compound & space group & measured & method & result \\
\hline
Ag$_{2}$Se & P2$_{1}$/c & Ag2Se (β): band gap = 0.07 eV & HSE06 & calculated band gap 0.57 eV \\
Y$_{5}$Sn$_{4}$ & P6$_{3}$/mcm & - & r²SCAN & modulus of rigidity (G) 38 GPa; elastic modulus (E) 95 GPa \\
MnB & Cmcm & MnB (Pnma): density = 6.2 g/cm³ (288 K) & PBEsol & crystal density 6.78 g/cm³; formation energy with respect to competing phases -53 meV atom⁻¹; density of states at the Fermi energy 0.58 per eV per atom \\
Li$_{4}$NiSn$_{4}$O$_{12}$ & P2$_{1}$ & - & HSE06 & calculated band gap 2.39 eV \\
LaTeBr & Pnma & - & r²SCAN+rVV10 & crystal density 5.34 g/cm³; formation energy with respect to competing phases 62 meV atom⁻¹; cohesive energy 4.76 eV/atom \\
TaOBr3 & C2/m & - & r²SCAN+rVV10 & magnetization M 0.00 μ_B/atom \\
willemite-type Zn$_{2}$GeO$_{4}$ & - & - & r²SCAN+rVV10 & electron density-of-states effective mass 0.30 mₑ; hole DOS mass 9.04 mₑ; smallest splitting between the lowest and next conduction bands near the conduction band minimum 2.73 eV; smallest principal value of the conduction-band effective mass tensor 0.29 mₑ; largest principal value of the conduction-band effective mass tensor 0.32 mₑ; energy separation between the CBM and the opposite-spin conduction band edge 0.00 eV \\
ordered KW$_{3}$Se$_{1.5}$S$_{1.5}$ & P$\bar{3}$ & - & HSE06 & calculated band gap 0.24 eV \\